A sheet of HfBiTe (R-3m) (1 layer) was studied in optB88-vdW, where its average DOS within approximately ±0.2 eV of the Fermi level equals 0.485 states/eV per atom.

The (101) surface of ScZr2Zn3 (P4/mmm) (12.4 Å film) was studied in SG4, where its average DOS within approximately ±0.2 eV of the Fermi level equals 0.931 states/eV per atom.

Within v2-sregTM, the (001) surface of SrCaAg3 (Cmcm) (9.3 Å film) is found to have an average DOS within approximately ±0.2 eV of the Fermi level of 0.527 states/eV per atom.

Zr4RuRh (P4/mmm) was studied in GGA-PBEsol, where its average DOS within approximately ±0.2 eV of the Fermi level equals 0.790 states/eV per atom.

Within GGA-PBEsol, a (001) slab of Ta3GeSi5 (about 13 Å thick ({0001} on the underlying hexagonal axes), with Pt for the outermost Si) is found to have an average DOS within approximately ±0.2 eV of the Fermi level of 0.545 states/eV per atom.

Within HSEsol, a (101) slab of Pd4Si (about 9 Å thick, with Au for the outermost Pd) is found to have an average DOS within approximately ±0.2 eV of the Fermi level of 0.276 states/eV per atom.

Cu2SrAs2 (100) (P4/nmm, No. 129) (10.6 Å film) was studied in HSE12s, where its average DOS within approximately ±0.2 eV of the Fermi level equals 0.274 states/eV per atom.

A (001) slab of GaInZn (about 12 Å thick (on the ordered crystal's own axes), with Al for the outermost Ga) was studied in HSE03 (remark: doubtful), where its average DOS within approximately ±0.2 eV of the Fermi level equals 0.322 states/eV per atom.

Within HSE12, the (110) surface of Ti2Fe (I4/mmm) (10.4 Å film) is found to have an average DOS within approximately ±0.2 eV of the Fermi level of 0.325 states/eV per atom.

AuFeSb4 (110) (P2/m, No. 10) (6.3 Å film) was studied in r2SCAN meta-GGA, where its average DOS within approximately ±0.2 eV of the Fermi level equals 0.417 states/eV per atom.

Cu2RhHf3 (P4/mmm, No. 123) was studied in HSE12, where its average DOS within approximately ±0.2 eV of the Fermi level equals 0.663 states/eV per atom.

Within TM, a (10-10) slab of Nb2YB6 (about 14 Å thick ({11-20} on the underlying hexagonal axes), with Ta for the outermost Nb) is found to have an average DOS within approximately ±0.2 eV of the Fermi level of 0.221 states/eV per atom.

Within GGA-PBEsol, the (110) surface of Ta3VW4 (P4/mmm) (11.2 Å film) (remark: doubtful) is found to have an average DOS within approximately ±0.2 eV of the Fermi level of 0.862 states/eV per atom.

Sb3Se4 (R-3m, No. 166) was studied in HSE12s, where its average DOS within approximately ±0.2 eV of the Fermi level equals 0.379 states/eV per atom.

Within r2SCAN meta-GGA, IrZr (Cmcm, No. 63) is found to have an average DOS within approximately ±0.2 eV of the Fermi level of 0.358 states/eV per atom.

Within mBEEF, the (110) surface of HfZr3N4 (P4/mmm) (11.4 Å film) (remark: doubtful) is found to have an average DOS within approximately ±0.2 eV of the Fermi level of 0.305 states/eV per atom.